[HSE] BN [F-43m], interstitial W (remark: a lower state may be missing; not converged with the cell's size; this method missed its lab check on levels): ZPL of the conduction-band-to-defect transition (initial charge state +1) = 3.37 eV, reorganization energy for electron capture by the q = +1 defect = 0.50 eV, avg. phonon energy (e⁻ capture at q = +1) = 135 meV, lower bound to the Huang-Rhys S factor for electron capture at a centre in charge state +1 = 3.7, classical energy barrier to non-radiative electron capture by the defect in charge state +1 = 4.08 eV, photoluminescence peak energy for radiative recombination of a conduction-band electron with the defect in charge state +1 = 2.87 eV
[r2SCAN + Landauer transport] Mn at the (11-21)[1-100] symmetric tilt grain boundary in hcp Ru, occupying Ru lattice sites, 2.39 solutes per nm² (remark: this method missed its lab check on pure metals' clean boundaries; the functionals differ widely on the added resistance; what a magnetic solute adds depends strongly on the functional; may not be converged): specific resistance of the spin-up channel = 0.928 fΩ m², AR_↓ = 1.00 fΩ m²
[HSE06-D3(BJ)//r2SCAN+rVV10] fluorinated bixbyite Y2O3(111), with 3.1 F per nm², reaction YCl* + F* + SiCl4(g) → YCl2* + SiFCl3(g) at a top Y atom (originally bonded to 3 O and 3 F), 1.94 nm² cell (remark: not checked against measurements; a state may be metastable): reaction energy for uptake of the ligand = -0.55 eV
[optB88-vdW//rev-vdW-DF2] CH3CHCHC adsorbed on the Si-terminated (112) surface of tetragonal WSi2 (remark: the same calculation in rev-vdW-DF2 missed its lab check): ΔE_form (ref. CH4(g) and H2(g)) = 3.05 eV
[scalar-relativistic r2SCAN] isolated neutral Ga–Ba atom pair, most stable electronic state found: highest occupied molecular orbital (HOMO) energy at r = 2.2 Å = -2.27 eV, highest occupied molecular orbital (HOMO) energy at r = 2.4 Å = -2.87 eV, highest occupied molecular orbital (HOMO) energy at r = 2.6 Å = -3.03 eV
[r2SCAN+rVV10] one Cu atom on an ideal, vacancy-free InSe ML membrane (freestanding), at its adsorption site (remark: the spin state depends on the k-mesh): site-projected moment of Cu (Hirshfeld scheme) = 0.03 μB, spin moment of the whole cell (N↑ − N↓) = 1 μB
[harmonic transition-state theory on RPBE//rev-vdW-DF2] surface reaction cyclo[CH(O)CH2CH2CHCHCH](ads) → chd(ads) + O(ads) on Mo(110), chd: 1,3-cyclohexadiene: lg(k_fwd/s⁻¹) at 200 °C = 10.1, lg(k_fwd/s⁻¹) at 300 °C = 10.8, lg(k_fwd/s⁻¹) at 400 °C = 11.2, log10 of the backward rate constant in site⁻¹ s⁻¹ at 300 °C and unit coverages = -1.7
[r²SCAN] Mn at the coincidence interface of Rh(111) with β-Si3N4(0001), most stable site, one solute atom per 1.56 nm², matched at 25:3 surface cells, rotated by 30°, Si3N4 strained by 2% and 2% (remark: an idealized interface, with no sites tried inside the Si3N4): d_min(Mn-Rh) at the Mn solute = 2.62 Å, d_min(Mn-N) at the Mn solute = 2.93 Å, d_min(Mn-Si) at the Mn solute = 2.97 Å, Bader charge on the Mn solute atom = 0.95 e, Hirshfeld-partitioned magnetic moment of solute Mn = 4.03 μB, Voronoi atomic volume of segregated Mn = 15.4 Å^3
[r2SCAN+rVV10 on r2SCAN geometries] Si(100)-(2×1), with one NH2 and one H on each dimer, and every NH2 on the same side of the row, recoil ejection of H from the surface, momentum imparted along the outward normal to the topmost atom, H, held to the surface by 1 H-N bond, 1.18 nm² surface cell at 0 K (remark: the same calculation in r2SCAN missed its lab check on differences between elements' cohesive energies): ΔE for removal of neutral H to infinity (all atoms frozen) = 4.67 eV
[HSE] near-interfacial oxygen vacancy in the Al2O3/Si(001) system, 6.7 Å into the amorphous Al2O3 from interface 1, the upper (001) face of Si against Al2O3, at a site bonded to 3 Al, Fermi level at the VBM of Si, against O2 molecules (remark: one site in one model; includes a wider rearrangement of the stack; not converged with the cell's size; not checked against measurements): formation energy, charge state +1 = 5.11 eV
[RPBE//rev-vdW-DF2] the reaction Cu(iPr-amd)* + H* → Cu* + HiPr-amd* on Cu(111), HiPr-amd: N,N'-diisopropylacetamidine, iPr-amd: N,N'-diisopropylacetamidinate (remark: this method puts whole depositions too far uphill): ΔE of reaction with adsorbates at infinite separation = -0.19 eV
[r2SCAN-D4//PBE0-D3(BJ)] gas-phase reaction Rh(tfac)3 → Rh(tfac)2 + tfac, tfac: trifluoroacetylacetonato (remark: not checked against measurements): BDE_298 = 321.1 kJ mol⁻¹